Relaxed structures from a DFT study of interstitial C at the Si core of the 90° Shockley partial in SiC (F-43m)

They can include metastable forms and reference structures, such as a clean host or a free molecule. Learned potentials proposed many of the starting structures, and made any amorphous part.

The defect in the dipole's cell (C289Si288, charge -1, net moment 1 μB), relaxed in r2SCAN:
577
Lattice="15.0888 -15.1411 0.0158 16.9147 15.1411 -0.0209 0 0 12.3218" pbc="T T T"
C 15.713 -12.93 0.013
Si 17.468 -12.294 0.02
C 12.055 -10.412 0.015
C 17.4 -10.405 0.016
Si 13.838 -9.776 0.014
Si 19.158 -9.761 0.018
C 8.44 -7.887 0.017
C 13.821 -7.881 0.011
C 19.14 -7.883 0.014
Si 15.607 -7.255 0.011
Si 20.908 -7.264 0.014
Si 10.235 -7.232 0.012
C 15.641 -5.364 0.009
C 20.926 -5.388 0.013
C 10.258 -5.322 0.006
Si 22.697 -4.79 0.026
Si 6.59 -4.706 0.011
Si 12.074 -4.7 0.012
Si 17.428 -4.738 0.007
C 22.75 -2.903 0.026
C 27.841 -2.915 0.008
C 12.17 -2.807 0.02
C 17.535 -2.849 0.002
Si 2.858 -2.207 0.007
Si 14.018 -2.19 0.01
C 2.6 -0.318 0.023
C 14.308 -0.308 0.004
Si 0.806 0.317 0.001
Si 6.036 0.339 0.013
C 16.289 2.212 -0.001
C 27.27 2.159 0.007
Si 18.086 2.839 -0.005
Si 29.046 2.832 -0.003
Si 12.85 2.914 -0.002
C 18.157 4.73 0.001
C 23.551 4.677 0.029
C 12.881 4.779 0.006
Si 19.952 5.349 0.006
Si 25.353 5.33 0.005
Si 9.348 5.391 -0.008
Si 14.638 5.384 0.004
C 9.34 7.246 0
C 19.963 7.246 0.003
C 14.638 7.26 0.007
Si 11.104 7.855 0.022
Si 16.4 7.887 0.001
Si 21.752 7.879 0.008
C 11.079 9.718 0.049
C 16.356 9.773 -0.004
C 21.719 9.778 -0.004
Si 12.824 10.357 0.007
Si 18.119 10.404 -0.008
C 18.015 12.292 -0.018
Si 14.467 12.908 -0.017
Si 10.971 0.523 0.067
Si 23.547 2.754 0.065
Si 24.52 -2.324 0.171
C 25.055 -0.5 0.606
Si 8.898 0.539 0.991
C 26.589 -0.493 1.317
C 8.488 2.321 1.445
C 13.056 -12.934 1.549
C 20.047 -10.4 1.549
C 18.291 -5.376 1.548
C 7.524 -5.329 1.546
Si 14.764 -4.727 1.549
Si 9.324 -4.646 1.522
C 20.147 -2.874 1.542
C 3.788 -2.842 1.547
C 14.873 -2.836 1.549
C 9.323 -2.719 1.488
Si 16.691 -2.206 1.54
Si 11.268 -2.109 1.544
C 22.172 -0.385 1.49
C 16.948 -0.321 1.524
Si 18.766 0.306 1.498
Si 30.175 0.312 1.514
C 3.278 2.212 1.54
C 13.663 2.235 1.543
C 18.966 2.194 1.529
Si 20.797 2.799 1.534
Si 5.018 2.86 1.537
Si 15.435 2.853 1.542
Si 10.23 2.962 1.525
C 15.503 4.741 1.543
C 20.846 4.701 1.544
C 26.245 4.666 1.541
C 10.232 4.81 1.538
Si 6.712 5.375 1.53
Si 12 5.391 1.546
Si 17.278 5.365 1.542
C 22.659 7.236 1.55
C 17.287 7.255 1.542
Si 13.749 7.877 1.549
Si 19.064 7.88 1.541
C 13.711 9.753 1.55
C 19.024 9.773 1.535
Si 15.459 10.396 1.537
Si 20.802 10.407 1.536
C 15.365 12.281 1.525
Si 17.105 12.927 1.524
C 16.888 14.819 1.521
Si 14.821 -12.298 1.554
C 14.741 -10.407 1.553
Si 11.131 -9.797 1.556
Si 16.511 -9.777 1.554
C 11.125 -7.88 1.554
C 16.492 -7.889 1.551
C 21.78 -7.9 1.551
Si 18.263 -7.26 1.552
Si 23.547 -7.298 1.556
Si 7.536 -7.241 1.559
Si 12.925 -7.246 1.552
C 23.54 -5.448 1.562
C 12.958 -5.346 1.552
Si 20.065 -4.76 1.551
Si 25.288 -4.839 1.627
Si 21.922 -2.276 1.556
Si 26.962 -2.329 1.556
Si 5.572 -2.2 1.559
C 5.286 -0.306 1.574
C 11.75 -0.257 1.572
Si 3.474 0.319 1.554
Si 13.5 0.342 1.554
Si 26.271 2.729 1.554
Si 22.653 5.321 1.568
C 11.991 7.252 1.558
C 25.26 -2.995 1.716
C 24.386 2.105 1.658
Si 23.92 0.231 1.87
C 9.192 -0.189 2.629
C 29.277 -0.336 3.012
Si 21.341 0.265 3.02
Si 27.402 0.266 2.965
Si 7.635 2.863 3.038
C 15.725 -12.931 3.092
Si 17.481 -12.299 3.095
C 12.051 -10.419 3.092
C 17.403 -10.413 3.092
Si 13.836 -9.78 3.091
Si 19.162 -9.781 3.089
C 8.437 -7.887 3.098
C 13.821 -7.885 3.089
C 19.136 -7.903 3.089
Si 15.606 -7.257 3.089
Si 20.899 -7.286 3.088
Si 10.226 -7.216 3.089
C 15.641 -5.367 3.086
C 20.903 -5.425 3.089
C 10.236 -5.284 3.079
Si 22.667 -4.85 3.095
Si 6.601 -4.692 3.085
Si 12.061 -4.685 3.085
Si 17.428 -4.74 3.086
C 22.674 -3.023 3.091
C 17.532 -2.852 3.081
C 27.845 -2.901 3.103
C 6.543 -2.812 3.073
C 12.141 -2.79 3.087
Si 2.861 -2.213 3.089
Si 14.007 -2.181 3.085
Si 19.322 -2.228 3.079
Si 8.421 -2.031 3.076
C 2.632 -0.321 3.089
C 14.313 -0.302 3.096
C 19.55 -0.34 3.057
Si 0.832 0.317 3.074
Si 16.111 0.322 3.079
Si 6.123 0.369 3.11
Si 10.859 0.421 3.08
C 5.895 2.246 3.073
C 16.294 2.211 3.078
C 21.662 2.152 3.098
C 27.246 2.164 3.066
C 11.05 2.304 3.075
Si 18.09 2.835 3.074
Si 29.036 2.822 3.063
Si 12.811 2.883 3.081
C 7.603 4.75 3.06
C 18.159 4.728 3.08
C 23.547 4.677 3.13
C 12.864 4.76 3.086
Si 19.953 5.346 3.084
Si 25.352 5.329 3.089
Si 9.351 5.394 3.079
Si 14.629 5.373 3.084
C 19.963 7.244 3.081
C 9.338 7.25 3.086
C 14.633 7.253 3.087
Si 11.107 7.848 3.105
Si 16.396 7.883 3.082
Si 21.753 7.88 3.086
C 11.088 9.701 3.132
C 16.355 9.77 3.078
C 21.723 9.778 3.076
Si 12.824 10.36 3.096
Si 18.118 10.401 3.074
C 18.017 12.29 3.065
Si 14.462 12.917 3.057
Si 23.535 2.755 3.187
Si 24.354 -2.35 3.269
C 7.841 -0.266 3.371
C 23.844 -0.516 3.733
C 22.305 -0.506 4.406
C 26.733 -0.38 4.549
C 13.043 -12.938 4.623
Si 14.816 -12.302 4.628
C 14.738 -10.411 4.631
C 20.05 -10.398 4.628
Si 11.149 -9.774 4.632
Si 16.51 -9.78 4.629
C 11.135 -7.865 4.626
C 16.489 -7.892 4.628
C 21.783 -7.896 4.626
Si 18.261 -7.264 4.626
Si 23.548 -7.288 4.642
Si 7.539 -7.232 4.639
Si 12.93 -7.239 4.626
C 18.286 -5.383 4.626
C 23.542 -5.432 4.648
C 7.533 -5.31 4.631
C 12.961 -5.343 4.62
Si 20.058 -4.774 4.625
Si 14.766 -4.725 4.623
Si 9.338 -4.622 4.623
C 20.134 -2.899 4.622
C 3.795 -2.843 4.628
C 14.875 -2.837 4.619
C 9.357 -2.668 4.636
Si 21.904 -2.332 4.613
Si 26.957 -2.272 4.633
Si 5.578 -2.187 4.611
Si 16.691 -2.206 4.619
Si 11.275 -2.12 4.631
C 5.267 -0.298 4.643
C 16.942 -0.32 4.619
Si 3.478 0.319 4.626
Si 13.454 0.342 4.63
Si 18.743 0.31 4.603
Si 30.155 0.31 4.57
C 3.283 2.214 4.618
C 13.652 2.229 4.621
C 18.954 2.2 4.618
C 8.475 2.334 4.631
Si 15.43 2.848 4.618
Si 20.778 2.814 4.622
Si 26.342 2.809 4.639
Si 5.024 2.862 4.614
Si 10.225 2.942 4.619
C 15.499 4.737 4.623
C 20.841 4.713 4.629
C 26.28 4.712 4.624
C 10.229 4.798 4.62
Si 6.715 5.376 4.6
Si 11.996 5.384 4.63
Si 17.277 5.362 4.621
C 11.991 7.248 4.643
C 22.66 7.249 4.632
C 17.287 7.253 4.622
Si 13.75 7.873 4.629
Si 19.065 7.879 4.621
C 13.714 9.746 4.63
C 19.026 9.772 4.616
Si 15.459 10.397 4.617
Si 20.805 10.407 4.613
C 15.365 12.287 4.603
Si 17.107 12.929 4.602
C 16.888 14.821 4.582
Si 25.298 -4.827 4.686
C 25.275 -2.975 4.741
C 11.639 -0.257 4.652
C 24.56 2.14 4.742
Si 22.648 5.336 4.651
Si 8.562 0.486 4.833
Si 24.988 0.258 4.954
Si 21.514 0.256 6.049
C 19.637 -0.343 6.102
C 29.36 -0.338 6.125
Si 27.568 0.265 6.082
C 21.694 2.154 6.139
C 18.025 12.296 6.147
Si 14.468 12.909 6.144
C 15.719 -12.93 6.167
Si 17.475 -12.295 6.168
C 12.056 -10.411 6.172
C 17.403 -10.406 6.168
Si 13.839 -9.775 6.171
Si 19.16 -9.762 6.161
C 8.44 -7.882 6.18
C 13.821 -7.88 6.168
C 19.141 -7.883 6.164
Si 15.607 -7.255 6.168
Si 20.909 -7.264 6.165
Si 10.234 -7.226 6.165
C 15.64 -5.364 6.166
C 20.926 -5.388 6.169
C 10.257 -5.309 6.15
Si 22.697 -4.79 6.186
Si 6.595 -4.698 6.17
Si 12.077 -4.7 6.158
Si 17.428 -4.739 6.165
C 22.75 -2.903 6.186
C 27.842 -2.914 6.169
C 6.514 -2.81 6.17
C 12.178 -2.81 6.152
C 17.535 -2.849 6.16
Si 2.873 -2.204 6.17
Si 14.02 -2.19 6.158
Si 19.333 -2.226 6.153
Si 8.305 -2.128 6.166
C 2.638 -0.313 6.172
C 14.301 -0.309 6.157
Si 0.825 0.318 6.153
Si 16.095 0.322 6.151
Si 6.042 0.353 6.214
Si 10.851 0.505 6.216
C 5.887 2.249 6.168
C 16.286 2.211 6.159
C 27.271 2.159 6.167
C 11.079 2.355 6.163
Si 18.084 2.84 6.156
Si 23.547 2.755 6.227
Si 29.047 2.833 6.155
Si 7.598 2.946 6.152
Si 12.83 2.897 6.162
C 18.157 4.731 6.163
C 23.551 4.679 6.192
C 7.585 4.798 6.152
C 12.873 4.768 6.169
Si 25.353 5.334 6.168
Si 9.351 5.395 6.16
Si 14.633 5.378 6.165
Si 19.952 5.351 6.167
C 9.341 7.249 6.166
C 19.965 7.248 6.165
C 14.636 7.257 6.169
Si 11.105 7.856 6.185
Si 16.399 7.887 6.162
Si 21.754 7.884 6.168
C 11.079 9.719 6.211
C 16.358 9.774 6.159
C 21.724 9.783 6.159
Si 12.825 10.357 6.168
Si 18.123 10.406 6.155
Si 24.52 -2.324 6.332
C 7.766 -0.295 6.302
C 25.055 -0.5 6.767
C 26.589 -0.492 7.477
Si 8.791 0.533 7.529
C 9.408 -2.738 7.645
C 13.057 -12.934 7.707
Si 14.821 -12.296 7.71
C 14.742 -10.406 7.71
C 20.034 -10.37 7.7
Si 11.132 -9.797 7.714
Si 16.512 -9.776 7.709
C 11.127 -7.879 7.709
C 16.492 -7.888 7.708
C 21.775 -7.879 7.708
Si 18.264 -7.26 7.707
Si 23.546 -7.29 7.717
Si 7.543 -7.229 7.722
Si 12.927 -7.247 7.709
C 18.291 -5.376 7.706
C 23.54 -5.443 7.724
C 7.545 -5.299 7.711
C 12.959 -5.346 7.706
Si 20.064 -4.759 7.708
Si 9.363 -4.657 7.683
Si 14.766 -4.727 7.706
C 20.147 -2.874 7.701
C 3.812 -2.822 7.719
C 14.874 -2.836 7.704
Si 21.921 -2.275 7.716
Si 26.962 -2.328 7.716
Si 16.692 -2.207 7.698
Si 5.595 -2.141 7.728
Si 11.33 -2.143 7.684
C 22.172 -0.385 7.651
C 11.725 -0.288 7.71
C 16.945 -0.321 7.683
Si 3.461 0.335 7.73
Si 13.484 0.33 7.699
Si 18.765 0.307 7.658
Si 30.178 0.313 7.668
C 3.26 2.225 7.699
C 13.655 2.222 7.702
C 18.968 2.196 7.689
C 8.459 2.353 7.687
Si 26.272 2.729 7.714
Si 15.43 2.848 7.701
Si 20.799 2.802 7.695
Si 4.986 2.899 7.688
Si 10.216 2.95 7.699
C 15.5 4.737 7.705
C 20.85 4.706 7.705
C 26.246 4.667 7.701
C 10.228 4.803 7.709
Si 22.656 5.328 7.73
Si 6.699 5.406 7.684
Si 11.995 5.384 7.709
Si 17.277 5.366 7.703
C 11.99 7.248 7.721
C 22.666 7.249 7.712
C 17.29 7.257 7.703
Si 13.748 7.875 7.71
Si 19.07 7.888 7.702
C 13.711 9.752 7.711
C 19.035 9.783 7.698
Si 15.459 10.396 7.699
Si 20.816 10.426 7.697
C 15.366 12.282 7.685
Si 17.106 12.929 7.683
C 16.893 14.822 7.671
Si 25.289 -4.836 7.789
C 5.27 -0.261 7.783
C 24.387 2.106 7.819
C 25.26 -2.993 7.877
Si 23.92 0.232 8.031
Si 27.403 0.266 9.124
C 19.132 -7.893 9.25
Si 15.608 -7.257 9.249
Si 20.894 -7.274 9.249
C 15.641 -5.366 9.248
C 10.253 -5.304 9.242
Si 12.075 -4.698 9.25
Si 17.428 -4.741 9.247
C 17.531 -2.852 9.242
Si 2.857 -2.202 9.249
Si 14.019 -2.188 9.247
Si 19.322 -2.229 9.24
Si 8.608 -2.102 9.216
C 9.146 -0.279 9.165
C 19.549 -0.34 9.217
C 29.278 -0.334 9.169
Si 0.815 0.32 9.233
Si 16.108 0.322 9.236
Si 21.342 0.266 9.181
C 11.032 2.244 9.231
C 16.296 2.211 9.236
C 27.247 2.164 9.226
C 5.825 2.354 9.24
Si 18.093 2.838 9.233
Si 29.037 2.822 9.222
Si 12.803 2.858 9.24
Si 7.577 2.967 9.211
C 12.853 4.74 9.248
C 18.164 4.733 9.24
C 7.579 4.817 9.223
Si 25.354 5.329 9.249
Si 9.345 5.405 9.242
Si 14.623 5.364 9.245
Si 19.959 5.356 9.244
C 14.629 7.246 9.248
C 9.338 7.258 9.248
C 19.977 7.262 9.242
Si 16.395 7.881 9.243
Si 21.771 7.904 9.247
C 16.355 9.769 9.239
C 21.758 9.826 9.238
Si 18.119 10.403 9.235
C 18.016 12.292 9.225
Si 14.461 12.918 9.216
C 15.714 -12.928 9.252
Si 17.467 -12.29 9.257
C 12.053 -10.418 9.251
C 17.397 -10.405 9.253
Si 13.837 -9.779 9.251
Si 19.153 -9.766 9.25
C 8.442 -7.885 9.259
C 13.822 -7.883 9.25
Si 10.235 -7.227 9.25
C 20.901 -5.417 9.25
Si 22.666 -4.846 9.256
Si 6.65 -4.635 9.255
C 22.674 -3.02 9.252
C 27.844 -2.901 9.263
C 12.162 -2.8 9.254
C 6.64 -2.664 9.253
C 2.602 -0.312 9.25
C 14.302 -0.305 9.251
Si 10.904 0.352 9.256
C 21.663 2.153 9.258
Si 23.536 2.756 9.347
C 23.548 4.679 9.291
Si 11.107 7.85 9.266
C 11.088 9.703 9.292
Si 12.824 10.36 9.256
Si 24.354 -2.348 9.43
Si 6.007 0.497 9.361
C 23.844 -0.514 9.894
Si 8.097 0.511 10.434
C 22.305 -0.505 10.567
C 26.734 -0.379 10.709
Si 30.149 0.31 10.732
C 8.443 2.324 10.729
C 16.877 14.822 10.744
C 13.039 -12.937 10.786
Si 14.812 -12.301 10.792
C 14.736 -10.409 10.794
C 20.033 -10.369 10.802
Si 11.151 -9.777 10.794
Si 16.508 -9.778 10.795
C 11.138 -7.87 10.791
C 16.489 -7.891 10.792
C 21.776 -7.876 10.791
Si 18.26 -7.263 10.792
Si 23.546 -7.282 10.803
Si 7.543 -7.233 10.799
Si 12.932 -7.241 10.791
C 18.286 -5.383 10.79
C 23.542 -5.427 10.809
C 7.545 -5.304 10.794
C 12.963 -5.344 10.79
Si 20.058 -4.773 10.79
Si 25.298 -4.825 10.847
Si 9.361 -4.659 10.797
Si 14.767 -4.726 10.789
C 20.133 -2.898 10.784
C 3.795 -2.836 10.782
C 14.875 -2.837 10.788
C 9.401 -2.736 10.803
Si 21.904 -2.331 10.775
Si 26.957 -2.271 10.794
Si 16.691 -2.206 10.784
Si 5.566 -2.149 10.786
Si 11.302 -2.146 10.816
C 5.156 -0.285 10.829
C 11.651 -0.268 10.827
C 16.94 -0.32 10.778
Si 3.413 0.327 10.803
Si 13.47 0.34 10.798
Si 18.743 0.311 10.763
C 3.255 2.224 10.787
C 13.659 2.226 10.78
C 18.954 2.201 10.778
Si 15.436 2.848 10.777
Si 20.779 2.816 10.782
Si 26.342 2.808 10.799
Si 4.982 2.9 10.792
Si 10.204 2.909 10.765
C 15.501 4.737 10.783
C 20.842 4.716 10.789
C 26.282 4.71 10.784
C 10.219 4.776 10.773
Si 22.649 5.338 10.811
Si 6.699 5.406 10.77
Si 11.989 5.374 10.79
Si 17.279 5.364 10.781
C 11.987 7.24 10.801
C 17.289 7.254 10.782
C 22.663 7.254 10.792
Si 13.747 7.869 10.789
Si 19.068 7.883 10.782
C 13.712 9.743 10.789
C 19.03 9.776 10.775
Si 15.457 10.396 10.777
Si 20.809 10.418 10.775
C 15.361 12.285 10.763
Si 17.101 12.929 10.762
C 25.275 -2.973 10.902
C 24.561 2.14 10.903
Si 24.989 0.259 11.115
C 7.792 -0.296 12.107
Si 21.514 0.256 12.21
Si 27.567 0.264 12.245
C 6.504 -2.82 12.318
Si 19.334 -2.225 12.316
Si 8.298 -2.144 12.276
C 19.637 -0.343 12.263
C 29.359 -0.338 12.289
Si 16.1 0.322 12.314
C 5.884 2.242 12.31
C 21.694 2.153 12.299
C 11.108 2.375 12.307
Si 7.596 2.941 12.277
C 7.581 4.795 12.296
